SiC [Pmm2, No. 25] (+1.5% (100) biaxial strain) was studied in DFT (PBEsol), where its density of states within about 0.4 eV of the Fermi level equals 0.135 states/eV per atom, its energy relative to the unstrained cell equals 6.144 meV/atom and its mean in-plane stress, positive in tension equals 6.200 GPa.